Relaxed structures from a DFT study of CH4 adsorbed on Ni-terminated δ-Ni2Si(100) (axes b < a < c) precovered with 7.6 CH3 per nm²

They can include metastable forms and reference structures, such as a clean host or a free molecule. Learned potentials proposed many of the starting structures, and made any amorphous part.

A slab (C9H28Ni48Si24), relaxed in rev-vdW-DF2 with the first 32 atoms held:
109
Lattice="10.2355 0 0 -0.551 10.2207 0 0 0 25" pbc="T T F"
Ni 0.311 1.679 6
Ni 7.85 4.234 6
Ni 5.154 6.789 6
Ni 2.457 9.344 6
Ni 4.737 0.949 6.646
Ni 2.041 3.504 6.646
Ni 9.58 6.059 6.646
Ni 6.883 8.614 6.646
Si 9.008 0.055 6.872
Si 6.311 2.61 6.872
Si 3.615 5.165 6.872
Si 0.918 7.72 6.872
Si 2.542 1.332 7.232
Si -0.155 3.887 7.232
Si 7.384 6.443 7.232
Si 4.687 8.998 7.232
Ni 8.507 2.226 7.459
Ni 5.81 4.782 7.459
Ni 3.114 7.337 7.459
Ni 0.417 9.892 7.459
Ni 6.777 0.401 8.104
Ni 4.081 2.956 8.104
Ni 1.384 5.511 8.104
Ni 8.923 8.067 8.104
Ni 0.762 2.154 8.508
Ni 8.3 4.709 8.508
Ni 5.604 7.264 8.508
Ni 2.907 9.819 8.508
Ni 9.268 0.329 9.154
Ni 6.571 2.884 9.154
Ni 3.874 5.439 9.154
Ni 1.178 7.994 9.154
Si 4.986 1.215 9.36
Si 2.291 3.769 9.369
Si 9.831 6.323 9.365
Si 7.134 8.878 9.358
Si 8.742 2.475 9.785
Si 6.044 5.031 9.784
Si 3.348 7.583 9.788
Si 0.654 10.139 9.783
Ni 2.778 1.583 9.979
Ni 0.08 4.137 9.981
Ni 7.621 6.694 9.974
Ni 4.924 9.25 9.964
Ni 7.196 0.844 10.553
Ni 4.496 3.402 10.561
Ni 1.804 5.952 10.56
Ni 9.344 8.507 10.559
Ni 0.371 1.735 10.98
Ni 7.904 4.294 10.982
Ni 5.217 6.856 10.98
Ni 2.521 9.408 10.981
Ni 4.713 0.919 11.616
Ni 2.002 3.47 11.625
Ni 9.54 6.03 11.62
Ni 6.848 8.594 11.614
Si 6.254 2.552 12.093
Si 3.544 5.096 12.118
Si 0.856 7.653 12.103
Si 8.4 10.214 12.088
Ni 8.5 2.214 12.219
Ni 5.787 4.767 12.218
Ni 3.102 7.32 12.22
Ni 0.403 9.87 12.216
Si 2.556 1.347 12.403
Si -0.141 3.912 12.407
Si 7.39 6.465 12.394
Si 4.703 9.022 12.38
Ni 6.817 0.449 12.959
Ni 4.098 2.964 12.952
Ni 1.393 5.545 12.956
Ni 8.926 8.094 12.951
C 6.689 5.717 14.047
C 4.023 8.298 14.049
C 1.839 0.597 14.052
H 8.675 2.294 14.101
C 9.394 3.16 14.062
H 5.932 4.88 14.083
H 3.27 7.457 14.088
H 0.524 9.988 14.081
H 2.698 0.214 14.618
H 1.382 1.429 14.602
H 0.038 2.828 14.63
H 8.9 3.975 14.605
H 7.554 5.345 14.61
H 6.226 6.544 14.598
H 4.891 7.928 14.608
H 3.561 9.129 14.599
C 6.897 0.563 14.904
C 4.055 2.8 14.89
C 1.263 5.559 14.898
C 8.759 8.078 14.889
H 7.909 0.291 15.239
H 6.661 1.589 15.222
H 4.324 1.779 15.193
H 0.219 5.468 15.227
H 7.713 8.221 15.192
H 3.047 3.046 15.256
H 4.78 3.506 15.326
H 1.849 4.714 15.288
H 1.674 6.504 15.288
H 9.134 7.114 15.263
H 9.369 8.892 15.315
H 5.618 10.091 15.353
H 4.116 5.77 16.294
C 4.485 6.282 17.191
H 5.579 6.36 17.152
H 4.048 7.287 17.245
H 4.193 5.709 18.078

A slab (C9H28Ni48Si24), relaxed in rev-vdW-DF2 with the first 32 atoms held:
109
Lattice="10.2355 0 0 -0.551 10.2207 0 0 0 25" pbc="T T F"
Ni 0.311 1.679 6
Ni 7.85 4.234 6
Ni 5.154 6.789 6
Ni 2.457 9.344 6
Ni 4.737 0.949 6.646
Ni 2.041 3.504 6.646
Ni 9.58 6.059 6.646
Ni 6.883 8.614 6.646
Si 9.008 0.055 6.872
Si 6.311 2.61 6.872
Si 3.615 5.165 6.872
Si 0.918 7.72 6.872
Si 2.542 1.332 7.232
Si -0.155 3.887 7.232
Si 7.384 6.443 7.232
Si 4.687 8.998 7.232
Ni 8.507 2.226 7.459
Ni 5.81 4.782 7.459
Ni 3.114 7.337 7.459
Ni 0.417 9.892 7.459
Ni 6.777 0.401 8.104
Ni 4.081 2.956 8.104
Ni 1.384 5.511 8.104
Ni 8.923 8.067 8.104
Ni 0.762 2.154 8.508
Ni 8.3 4.709 8.508
Ni 5.604 7.264 8.508
Ni 2.907 9.819 8.508
Ni 9.268 0.329 9.154
Ni 6.571 2.884 9.154
Ni 3.874 5.439 9.154
Ni 1.178 7.994 9.154
Si 4.991 1.202 9.324
Si 2.279 3.771 9.325
Si 9.833 6.311 9.325
Si 7.122 8.881 9.324
Si 8.759 2.493 9.78
Si 6.04 5.024 9.78
Si 3.366 7.603 9.78
Si 0.647 10.135 9.779
Ni 2.784 1.588 9.923
Ni 7.627 6.698 9.922
Ni 0.076 4.131 10.015
Ni 4.918 9.242 10.013
Ni 7.21 0.858 10.524
Ni 4.491 3.389 10.532
Ni 1.817 5.968 10.524
Ni 9.333 8.499 10.532
Ni 0.415 1.69 11.031
Ni 7.856 4.337 11.031
Ni 5.257 6.801 11.03
Ni 2.463 9.449 11.03
Ni 4.713 0.954 11.567
Ni 2.046 3.478 11.569
Ni 9.554 6.063 11.568
Ni 6.889 8.589 11.567
Si 8.964 0.023 12.009
Si 6.283 2.565 12.009
Si 3.57 5.132 12.009
Si 0.888 7.675 12.007
Ni 8.519 2.238 12.173
Ni 3.124 7.348 12.171
Si 2.55 1.34 12.353
Si -0.103 3.942 12.413
Ni 5.782 4.753 12.368
Si 7.392 6.451 12.352
Si 4.74 9.054 12.407
Ni 0.39 9.863 12.369
Ni 6.815 0.44 12.91
Ni 1.421 5.552 12.91
Ni 4.175 3.053 12.989
Ni 9.017 8.164 12.989
H 8.627 2.348 14.037
C 9.4 3.168 14.042
H 3.233 7.456 14.03
C 4.008 8.276 14.032
C 2.829 1.628 14.267
H 5.927 4.93 14.347
C 7.668 6.744 14.265
H 0.546 10.031 14.348
C 5.174 4.115 14.436
C -0.215 9.223 14.437
H 3.57 2.398 14.621
H 0.012 2.757 14.608
H 8.938 3.991 14.606
H 8.409 7.514 14.62
H 4.855 7.859 14.592
H 3.551 9.096 14.604
H 3.18 0.689 14.718
H 1.877 1.935 14.723
H 8.015 5.806 14.72
H 6.716 7.055 14.717
C 6.728 0.336 14.857
C 1.33 5.464 14.857
H 5.67 3.314 15.007
H 4.339 4.55 15.007
H 0.275 8.418 15.007
H 9.19 9.664 15.009
H 5.713 0.56 15.222
H 1.634 4.471 15.223
H 0.313 5.682 15.219
H 6.471 9.556 15.212
H 7.426 1.078 15.278
H 2.021 6.218 15.271
H 5.509 6.173 16.905
H 3.885 6.897 17.115
H 5.345 7.931 17.228
C 4.932 6.937 17.441
H 4.986 6.744 18.518

A slab (C9H28Ni48Si24), relaxed in rev-vdW-DF2 with the first 32 atoms held:
109
Lattice="10.2355 0 0 -0.551 10.2207 0 0 0 25" pbc="T T F"
Ni 0.311 1.679 6
Ni 7.85 4.234 6
Ni 5.154 6.789 6
Ni 2.457 9.344 6
Ni 4.737 0.949 6.646
Ni 2.041 3.504 6.646
Ni 9.58 6.059 6.646
Ni 6.883 8.614 6.646
Si 9.008 0.055 6.872
Si 6.311 2.61 6.872
Si 3.615 5.165 6.872
Si 0.918 7.72 6.872
Si 2.542 1.332 7.232
Si -0.155 3.887 7.232
Si 7.384 6.443 7.232
Si 4.687 8.998 7.232
Ni 8.507 2.226 7.459
Ni 5.81 4.782 7.459
Ni 3.114 7.337 7.459
Ni 0.417 9.892 7.459
Ni 6.777 0.401 8.104
Ni 4.081 2.956 8.104
Ni 1.384 5.511 8.104
Ni 8.923 8.067 8.104
Ni 0.762 2.154 8.508
Ni 8.3 4.709 8.508
Ni 5.604 7.264 8.508
Ni 2.907 9.819 8.508
Ni 9.268 0.329 9.154
Ni 6.571 2.884 9.154
Ni 3.874 5.439 9.154
Ni 1.178 7.994 9.154
Si 4.991 1.202 9.323
Si 2.279 3.771 9.325
Si 9.833 6.311 9.325
Si 7.122 8.881 9.324
Si 8.759 2.493 9.78
Si 6.04 5.024 9.78
Si 3.366 7.603 9.78
Si 0.647 10.135 9.779
Ni 2.784 1.588 9.922
Ni 7.626 6.698 9.922
Ni 0.076 4.131 10.015
Ni 4.918 9.242 10.013
Ni 7.21 0.858 10.524
Ni 4.49 3.389 10.532
Ni 1.817 5.968 10.524
Ni 9.333 8.499 10.532
Ni 0.414 1.69 11.031
Ni 7.856 4.337 11.031
Ni 5.257 6.801 11.03
Ni 2.463 9.448 11.03
Ni 4.713 0.954 11.567
Ni 2.046 3.478 11.569
Ni 9.554 6.063 11.568
Ni 6.889 8.589 11.567
Si 8.964 0.022 12.009
Si 6.282 2.565 12.009
Si 3.57 5.132 12.009
Si 0.888 7.675 12.008
Ni 8.518 2.237 12.173
Ni 3.124 7.348 12.171
Si 2.55 1.34 12.353
Si -0.103 3.942 12.413
Ni 5.782 4.753 12.368
Si 7.391 6.451 12.352
Si 4.739 9.054 12.407
Ni 0.39 9.862 12.369
Ni 6.815 0.44 12.91
Ni 1.42 5.551 12.91
Ni 4.174 3.053 12.989
Ni 9.016 8.164 12.99
H 8.625 2.348 14.037
C 9.399 3.168 14.042
H 3.232 7.456 14.029
C 4.007 8.276 14.031
C 2.828 1.628 14.267
H 5.93 4.927 14.348
C 7.666 6.744 14.266
H 0.548 10.028 14.348
C 5.175 4.113 14.436
C -0.214 9.222 14.437
H 3.567 2.4 14.621
H 0.01 2.757 14.608
H 8.937 3.991 14.606
H 8.405 7.516 14.621
H 4.854 7.86 14.592
H 3.549 9.096 14.602
H 3.18 0.69 14.719
H 1.876 1.934 14.722
H 8.015 5.807 14.722
H 6.713 7.054 14.718
C 6.728 0.334 14.857
C 1.329 5.463 14.857
H 5.67 3.311 15.006
H 4.34 4.549 15.007
H 0.274 8.416 15.007
H 9.191 9.665 15.009
H 5.713 0.56 15.222
H 1.632 4.47 15.223
H 0.312 5.681 15.219
H 6.469 9.554 15.212
H 7.427 1.076 15.278
H 2.019 6.217 15.271
H 5.38 6.186 16.883
H 3.783 6.959 17.119
H 5.276 7.942 17.241
C 4.832 6.958 17.438
H 4.888 6.741 18.511

A slab (C9H28Ni48Si24), relaxed in rev-vdW-DF2 with the first 32 atoms held:
109
Lattice="10.2355 0 0 -0.551 10.2207 0 0 0 25" pbc="T T F"
Ni 0.311 1.679 6
Ni 7.85 4.234 6
Ni 5.154 6.789 6
Ni 2.457 9.344 6
Ni 4.737 0.949 6.646
Ni 2.041 3.504 6.646
Ni 9.58 6.059 6.646
Ni 6.883 8.614 6.646
Si 9.008 0.055 6.872
Si 6.311 2.61 6.872
Si 3.615 5.165 6.872
Si 0.918 7.72 6.872
Si 2.542 1.332 7.232
Si -0.155 3.887 7.232
Si 7.384 6.443 7.232
Si 4.687 8.998 7.232
Ni 8.507 2.226 7.459
Ni 5.81 4.782 7.459
Ni 3.114 7.337 7.459
Ni 0.417 9.892 7.459
Ni 6.777 0.401 8.104
Ni 4.081 2.956 8.104
Ni 1.384 5.511 8.104
Ni 8.923 8.067 8.104
Ni 0.762 2.154 8.508
Ni 8.3 4.709 8.508
Ni 5.604 7.264 8.508
Ni 2.907 9.819 8.508
Ni 9.268 0.329 9.154
Ni 6.571 2.884 9.154
Ni 3.874 5.439 9.154
Ni 1.178 7.994 9.154
Si 4.991 1.202 9.324
Si 2.279 3.771 9.325
Si 9.833 6.312 9.325
Si 7.122 8.881 9.323
Si 8.759 2.493 9.78
Si 6.04 5.024 9.779
Si 3.366 7.603 9.78
Si 0.647 10.135 9.78
Ni 2.784 1.588 9.923
Ni 7.627 6.698 9.923
Ni 0.076 4.131 10.015
Ni 4.918 9.241 10.013
Ni 7.21 0.858 10.524
Ni 4.491 3.389 10.532
Ni 1.816 5.968 10.523
Ni 9.333 8.499 10.532
Ni 0.414 1.69 11.031
Ni 7.856 4.337 11.031
Ni 5.257 6.801 11.03
Ni 2.463 9.448 11.03
Ni 4.712 0.953 11.567
Ni 2.046 3.478 11.568
Ni 9.554 6.063 11.569
Ni 6.89 8.59 11.567
Si 8.964 0.023 12.009
Si 6.281 2.565 12.009
Si 3.571 5.132 12.007
Si 0.888 7.674 12.009
Ni 8.517 2.238 12.173
Ni 3.124 7.347 12.171
Si 2.55 1.34 12.353
Si -0.103 3.941 12.413
Ni 5.782 4.753 12.369
Si 7.391 6.451 12.353
Si 4.741 9.052 12.407
Ni 0.39 9.862 12.368
Ni 6.814 0.441 12.91
Ni 1.422 5.55 12.91
Ni 4.173 3.054 12.99
Ni 9.014 8.165 12.989
H 8.621 2.352 14.038
C 9.4 3.167 14.042
H 3.226 7.461 14.029
C 4.004 8.279 14.031
C 2.829 1.629 14.266
H 5.938 4.921 14.348
C 7.665 6.744 14.267
H 0.554 10.02 14.348
C 5.175 4.115 14.437
C -0.217 9.222 14.437
H 3.56 2.408 14.621
H 0.01 2.749 14.605
H 8.944 3.991 14.609
H 8.396 7.522 14.622
H 4.847 7.865 14.601
H 3.543 9.102 14.593
H 3.189 0.694 14.717
H 1.874 1.928 14.722
H 8.021 5.809 14.722
H 6.709 7.045 14.719
C 6.714 0.347 14.857
C 1.34 5.452 14.857
H 5.662 3.311 15.009
H 4.344 4.559 15.006
H 0.263 8.413 15.007
H 9.191 9.672 15.006
H 5.699 0.584 15.213
H 1.611 4.447 15.218
H 0.333 5.704 15.224
H 6.445 9.567 15.221
H 7.417 1.085 15.278
H 2.059 6.18 15.27
H 1.855 9.545 16.887
H 2.636 7.951 17.116
H 3.611 9.45 17.242
C 2.63 9 17.439
H 2.414 9.05 18.512

A slab (C9H28Ni48Si24), relaxed in rev-vdW-DF2 with the first 32 atoms held:
109
Lattice="10.2355 0 0 -0.551 10.2207 0 0 0 25" pbc="T T F"
Ni 0.311 1.679 6
Ni 7.85 4.234 6
Ni 5.154 6.789 6
Ni 2.457 9.344 6
Ni 4.737 0.949 6.646
Ni 2.041 3.504 6.646
Ni 9.58 6.059 6.646
Ni 6.883 8.614 6.646
Si 9.008 0.055 6.872
Si 6.311 2.61 6.872
Si 3.615 5.165 6.872
Si 0.918 7.72 6.872
Si 2.542 1.332 7.232
Si -0.155 3.887 7.232
Si 7.384 6.443 7.232
Si 4.687 8.998 7.232
Ni 8.507 2.226 7.459
Ni 5.81 4.782 7.459
Ni 3.114 7.337 7.459
Ni 0.417 9.892 7.459
Ni 6.777 0.401 8.104
Ni 4.081 2.956 8.104
Ni 1.384 5.511 8.104
Ni 8.923 8.067 8.104
Ni 0.762 2.154 8.508
Ni 8.3 4.709 8.508
Ni 5.604 7.264 8.508
Ni 2.907 9.819 8.508
Ni 9.268 0.329 9.154
Ni 6.571 2.884 9.154
Ni 3.874 5.439 9.154
Ni 1.178 7.994 9.154
Si 4.991 1.201 9.325
Si 2.279 3.771 9.324
Si 9.833 6.312 9.324
Si 7.121 8.881 9.325
Si 8.759 2.493 9.78
Si 6.04 5.025 9.779
Si 3.366 7.603 9.78
Si 0.647 10.135 9.78
Ni 2.784 1.588 9.922
Ni 7.626 6.698 9.923
Ni 0.076 4.131 10.013
Ni 4.918 9.241 10.015
Ni 7.21 0.857 10.524
Ni 4.491 3.389 10.532
Ni 1.817 5.968 10.524
Ni 9.333 8.499 10.532
Ni 0.415 1.69 11.03
Ni 7.856 4.338 11.03
Ni 5.257 6.8 11.031
Ni 2.463 9.447 11.031
Ni 4.712 0.952 11.568
Ni 2.047 3.479 11.567
Ni 9.555 6.064 11.567
Ni 6.888 8.589 11.569
Si 8.963 0.022 12.01
Si 6.282 2.564 12.008
Si 3.571 5.133 12.009
Si 0.889 7.675 12.009
Ni 8.517 2.237 12.171
Ni 3.125 7.348 12.173
Si 2.549 1.34 12.352
Si -0.103 3.943 12.408
Ni 5.783 4.752 12.369
Si 7.393 6.45 12.353
Si 4.739 9.052 12.413
Ni 0.389 9.863 12.368
Ni 6.814 0.441 12.91
Ni 1.422 5.55 12.91
Ni 4.174 3.053 12.989
Ni 9.017 8.163 12.989
H 8.626 2.346 14.03
C 9.401 3.166 14.033
H 3.233 7.458 14.037
C 4.006 8.279 14.042
C 2.825 1.634 14.265
H 5.94 4.919 14.348
C 7.671 6.739 14.267
H 0.539 10.035 14.347
C 5.178 4.113 14.437
C -0.216 9.222 14.435
H 3.564 2.405 14.62
H 0.012 2.749 14.594
H 8.943 3.986 14.604
H 8.409 7.511 14.622
H 4.853 7.868 14.608
H 3.543 9.101 14.605
H 3.174 0.696 14.72
H 1.873 1.944 14.717
H 8.023 5.801 14.719
H 6.718 7.045 14.722
C 6.723 0.354 14.857
C 1.335 5.445 14.857
H 5.667 3.307 15.007
H 4.348 4.555 15.008
H 0.278 8.42 15.005
H 9.186 9.659 15.007
H 5.705 0.568 15.219
H 1.627 4.444 15.212
H 0.321 5.671 15.222
H 6.479 9.582 15.224
H 7.41 1.111 15.271
H 2.036 6.186 15.278
H 0.711 1.027 16.922
H 9.296 1.7 17.09
H 0.484 2.779 17.239
C 0.097 1.773 17.442
H 0.13 1.581 18.521

A slab (C8H24Ni48Si24), relaxed in rev-vdW-DF2 with the first 32 atoms held:
104
Lattice="10.2355 0 0 -0.551 10.2207 0 0 0 25" pbc="T T F"
Ni 0.311 1.679 6
Ni 7.85 4.234 6
Ni 5.154 6.789 6
Ni 2.457 9.344 6
Ni 4.737 0.949 6.646
Ni 2.041 3.504 6.646
Ni 9.58 6.059 6.646
Ni 6.883 8.614 6.646
Si 9.008 0.055 6.872
Si 6.311 2.61 6.872
Si 3.615 5.165 6.872
Si 0.918 7.72 6.872
Si 2.542 1.332 7.232
Si -0.155 3.887 7.232
Si 7.384 6.443 7.232
Si 4.687 8.998 7.232
Ni 8.507 2.226 7.459
Ni 5.81 4.782 7.459
Ni 3.114 7.337 7.459
Ni 0.417 9.892 7.459
Ni 6.777 0.401 8.104
Ni 4.081 2.956 8.104
Ni 1.384 5.511 8.104
Ni 8.923 8.067 8.104
Ni 0.762 2.154 8.508
Ni 8.3 4.709 8.508
Ni 5.604 7.264 8.508
Ni 2.907 9.819 8.508
Ni 9.268 0.329 9.154
Ni 6.571 2.884 9.154
Ni 3.874 5.439 9.154
Ni 1.178 7.994 9.154
Si 4.991 1.201 9.325
Si 2.279 3.771 9.325
Si 9.833 6.312 9.325
Si 7.121 8.881 9.325
Si 8.759 2.493 9.78
Si 6.04 5.024 9.78
Si 3.366 7.603 9.78
Si 0.647 10.135 9.78
Ni 2.784 1.588 9.922
Ni 7.626 6.698 9.922
Ni 0.076 4.131 10.014
Ni 4.918 9.241 10.014
Ni 7.21 0.858 10.523
Ni 4.491 3.389 10.532
Ni 1.817 5.968 10.523
Ni 9.333 8.499 10.532
Ni 0.414 1.69 11.031
Ni 7.856 4.337 11.031
Ni 5.256 6.801 11.031
Ni 2.463 9.448 11.031
Ni 4.712 0.952 11.568
Ni 2.046 3.479 11.568
Ni 9.554 6.063 11.568
Ni 6.888 8.589 11.568
Si 8.964 0.023 12.008
Si 6.281 2.564 12.008
Si 3.571 5.133 12.008
Si 0.888 7.674 12.008
Ni 8.517 2.237 12.172
Ni 3.124 7.348 12.172
Si 2.549 1.34 12.352
Si -0.103 3.941 12.412
Ni 5.782 4.752 12.368
Si 7.392 6.45 12.352
Si 4.739 9.052 12.412
Ni 0.389 9.863 12.368
Ni 6.814 0.44 12.909
Ni 1.421 5.551 12.909
Ni 4.173 3.054 12.989
Ni 9.015 8.164 12.989
H 8.623 2.349 14.035
C 9.398 3.167 14.04
H 3.229 7.459 14.036
C 4.005 8.278 14.041
C 2.825 1.632 14.266
H 5.941 4.918 14.346
C 7.667 6.742 14.266
H 0.547 10.029 14.346
C 5.176 4.114 14.436
C -0.217 9.225 14.436
H 3.558 2.409 14.62
H 0.009 2.753 14.606
H 8.939 3.99 14.605
H 8.401 7.518 14.62
H 4.851 7.864 14.606
H 3.545 9.101 14.605
H 3.18 0.696 14.72
H 1.87 1.934 14.719
H 8.023 5.806 14.72
H 6.713 7.045 14.719
C 6.724 0.346 14.855
C 1.331 5.456 14.855
H 5.663 3.308 15.007
H 4.346 4.559 15.006
H 0.27 8.419 15.007
H 9.188 9.669 15.006
H 5.71 0.579 15.217
H 1.617 4.456 15.218
H 0.317 5.69 15.217
H 6.459 9.567 15.218
H 7.426 1.087 15.273
H 2.034 6.197 15.273
